Simulation summary

[LAK on r2SCAN geometries] non-crystalline In–Ga–Zn oxide with [In]:[Ga]:[Zn] = 1:1:4, O atom (bonded to 2 In and 2 Zn; to 2 In and 1 Zn without the defect; 3.97 Å from the defect) at an O vacancy holding two H (charge +2; as one H on metal and a hydroxyl; the missing O was bonded to 2 Ga and 1 Zn; nearest metals Ga at 1.8 Å, Zn at 1.9 Å, Ga at 2.0 Å, Ga at 3.2 Å and Ga at 3.4 Å) (remark: such values missed their lab check; a learned potential made the glass): ¹⁷O NMR quadrupolar coupling parameter C_Q = -1.87 MHz
[HSE06 on r2SCAN geometries] InGaZnO4 in a low-density amorphous state at 5.53 g/cm³, O atom (bonded to 2 Ga and 1 Zn; 3.73 Å from the defect) at interstitial H (charge -1; as a hydroxyl; nearest metals Ga at 2.2 Å, Zn at 2.4 Å, In at 2.7 Å, Ga at 2.8 Å and Zn at 2.9 Å) (remark: such values missed their lab check; a learned potential made the glass; metals trap two of the electrons, and in HSE06 such forms are almost never as stable as charge +1; includes a lasting rearrangement of the glass): ¹⁷O NMR quadrupolar coupling parameter C_Q = 5.15 MHz
[r2SCAN] amorphous In-Ga oxide (In:Ga = 1:2), O atom (bonded to 1 In and 2 Ga; 2.42 Å from the defect) at an O vacancy (charge 0; the missing O was bonded to 4 Ga; nearest metals Ga at 1.8 Å, Ga at 2.1 Å, Ga at 2.3 Å, Ga at 2.3 Å and Ga at 3.2 Å) (remark: such values missed their lab check; a learned potential made the glass): ¹⁷O NMR quadrupolar coupling parameter C_Q = 3.95 MHz, asymmetry ηQ of the quadrupole coupling tensor = 0.67
[r2SCAN with semicore states] non-crystalline In–Ga–Zn oxide with [In]:[Ga]:[Zn] = 4:1:1, O atom (bonded to 2 In and 1 Ga at 1.90 to 2.19 Å), quenched, defect-free, sample ID 2 (remark: such values missed their lab check; a learned potential made the glass): ¹⁷O NMR quadrupolar coupling parameter C_Q = 4.50 MHz
[HSE06 on r2SCAN geometries] amorphous In-Ga-Zn oxide (In:Ga:Zn = 2:1:1), O atom (bonded to 1 In, 1 Ga and 2 Zn at 1.87 to 2.17 Å), defect-free, quenched sample 1 (remark: such values missed their lab check; a learned potential made the glass): ¹⁷O NMR quadrupolar coupling parameter C_Q = 3.32 MHz
[r2SCAN] amorphous In-Ga-O with In:Ga = 1:1, O atom (bonded to 3 In and 1 Ga; 2.54 Å from the defect) at an O vacancy holding one H (charge +1; as H on metal; the missing O was bonded to 1 In and 3 Ga; nearest metals Ga at 1.8 Å, In at 2.0 Å, Ga at 2.5 Å, Ga at 2.7 Å and Ga at 3.0 Å) (remark: such values missed their lab check; a learned potential made the glass): ¹⁷O NMR quadrupolar coupling parameter C_Q = -2.59 MHz, asymmetry ηQ of the quadrupole coupling tensor = 0.24
[r2SCAN] amorphous In-Ga-Zn oxide (In:Ga:Zn = 2:1:2), O atom (bonded to 2 In and 1 Zn; 3.00 Å from the defect) at an O vacancy (charge +2; the missing O was bonded to 1 In, 1 Ga and 1 Zn; nearest metals Zn at 2.3 Å, Ga at 2.7 Å, In at 3.0 Å, In at 3.1 Å and Ga at 3.4 Å) (remark: such values missed their lab check; a learned potential made the glass): ¹⁷O NMR quadrupolar coupling parameter C_Q = 5.61 MHz, asymmetry ηQ of the quadrupole coupling tensor = 0.83
[LAK on r2SCAN geometries] amorphous In-Zn oxide (In:Zn = 1:1), O atom (bonded to 3 In and 1 Zn; 3.05 Å from the defect) at an O vacancy (charge +2; the missing O was bonded to 2 In and 1 Zn; nearest metals In at 2.0 Å, In at 2.1 Å, Zn at 2.8 Å, Zn at 3.3 Å and Zn at 3.5 Å) (remark: such values missed their lab check; a learned potential made the glass; the sign means little, as η is near 1): ¹⁷O NMR quadrupolar coupling parameter C_Q = -2.30 MHz
[HSE06 on r2SCAN geometries] non-crystalline In–Ga–Zn oxide with [In]:[Ga]:[Zn] = 1:2:1, O atom (bonded to 2 Ga and 1 Zn; 3.80 Å from the defect) at interstitial H (charge -1; as H on metal; nearest metals Ga at 1.5 Å, Ga at 2.7 Å, In at 2.8 Å, Ga at 3.0 Å and Ga at 3.0 Å) (remark: such values missed their lab check; a learned potential made the glass; usually not the lowest form at this charge; includes a lasting rearrangement of the glass): ¹⁷O NMR quadrupolar coupling parameter C_Q = 5.81 MHz
[r2SCAN] amorphous In-Ga-O with In:Ga = 1:5, O atom (bonded to 1 In and 2 Ga; 3.43 Å from the defect) at interstitial H (charge +1; as a hydroxyl; nearest metals Ga at 2.3 Å, Ga at 2.6 Å, Ga at 2.6 Å, Ga at 2.7 Å and Ga at 2.9 Å) (remark: such values missed their lab check; a learned potential made the glass): ¹⁷O NMR quadrupolar coupling parameter C_Q = 5.51 MHz, asymmetry ηQ of the quadrupole coupling tensor = 0.75
[r2SCAN] amorphous In-Ga-Zn oxide (In:Ga:Zn = 1:1:2), O atom (bonded to 2 In and 1 Ga at 1.83 to 2.16 Å), defect-free, quenched sample 4 (remark: such values missed their lab check; a learned potential made the glass; the sign means little, as η is near 1): ¹⁷O NMR quadrupolar coupling parameter C_Q = -4.29 MHz, asymmetry ηQ of the quadrupole coupling tensor = 0.92
[r2SCAN] Ga2O3 in the amorphous state, O atom (bonded to 3 Ga; 3.52 Å from the defect) at an O vacancy (charge +2; the missing O was bonded to 3 Ga; nearest metals Ga at 2.1 Å, Ga at 2.4 Å, Ga at 3.0 Å, Ga at 3.2 Å and Ga at 3.5 Å) (remark: such values missed their lab check; a learned potential made the glass; the structure isn't a minimum in HSE06; includes a lasting rearrangement of the glass): ¹⁷O NMR quadrupolar coupling parameter C_Q = 6.04 MHz, asymmetry ηQ of the quadrupole coupling tensor = 0.09
[LAK on r2SCAN geometries] amorphous In-Ga-Zn oxide (In:Ga:Zn = 10:1:1), O atom (bonded to 4 In; 2.96 Å from the defect) at interstitial H (charge +1; as a hydroxyl; nearest metals In at 2.6 Å, In at 2.7 Å, In at 2.7 Å, Ga at 2.9 Å and In at 3.0 Å) (remark: such values missed their lab check; a learned potential made the glass): ¹⁷O NMR quadrupolar coupling parameter C_Q = 1.52 MHz
[LAK on r2SCAN geometries] amorphous In-Ga-Zn oxide (In:Ga:Zn = 1:3:2), O atom (bonded to 1 In and 2 Ga at 1.82 to 2.09 Å), defect-free, quenched sample 5 (remark: such values missed their lab check; a learned potential made the glass): ¹⁷O NMR quadrupolar coupling parameter C_Q = 5.66 MHz
[r2SCAN] amorphous In2O3, O atom (bonded to 4 In; 3.57 Å from the defect) at interstitial H (charge -1; as H on metal; nearest metals In at 1.8 Å, In at 2.0 Å, In at 2.5 Å, In at 3.3 Å and In at 3.7 Å) (remark: such values missed their lab check; a learned potential made the glass; usually not the lowest form at this charge): ¹⁷O NMR quadrupolar coupling parameter C_Q = -3.14 MHz, asymmetry ηQ of the quadrupole coupling tensor = 0.85
[LAK on r2SCAN geometries] amorphous Ga-Zn-O with Ga:Zn = 2:1, O atom (neighbours Ga at 1.85 Å (which has 4 O), Zn at 1.94 Å (4 O), Zn at 2.09 Å (4 O), Zn at 2.14 Å (2 O); 2.93 Å from the defect) at an O vacancy (charge 0; the missing O was bonded to 1 Ga and 2 Zn; nearest metals Zn at 1.3 Å, Ga at 1.8 Å, Zn at 2.8 Å, Ga at 3.0 Å and Zn at 3.1 Å) (remark: such values missed their lab check; a learned potential made the glass; includes a lasting rearrangement of the glass): ¹⁷O NMR quadrupolar coupling parameter C_Q = -4.57 MHz, asymmetry ηQ of the quadrupole coupling tensor = 0.07
[r2SCAN] amorphous In-Zn-O with In:Zn = 1:3, O atom (neighbours Zn at 2.05 Å (which has 4 O), Zn at 2.05 Å (4 O), Zn at 2.13 Å (3 O), In at 2.16 Å (5 O); 1.91 Å from the defect) at an O vacancy (charge 0; the missing O was bonded to 1 In and 3 Zn; nearest metals Zn at 1.4 Å, Zn at 1.8 Å, In at 2.0 Å, Zn at 2.5 Å and Zn at 3.1 Å) (remark: such values missed their lab check; a learned potential made the glass; the structure isn't a minimum in HSE06): ¹⁷O NMR quadrupolar coupling parameter C_Q = 2.82 MHz, asymmetry ηQ of the quadrupole coupling tensor = 0.40
[LAK on r2SCAN geometries] amorphous In-Ga-O with In:Ga = 3:1, O atom (bonded to 3 In and 1 Ga at 2.10 to 2.20 Å), quenched, defect-free, sample ID 4 (remark: such values missed their lab check; a learned potential made the glass): ¹⁷O NMR quadrupolar coupling parameter C_Q = 2.15 MHz
[r2SCAN] amorphous Ga-Zn oxide (Ga:Zn = 1:5), O atom (bonded to 4 Zn at 1.92 to 1.97 Å), defect-free, quenched sample 2 (remark: such values missed their lab check; a learned potential made the glass; the sign means little, as η is near 1): ¹⁷O NMR quadrupolar coupling parameter C_Q = 1.60 MHz, asymmetry ηQ of the quadrupole coupling tensor = 0.91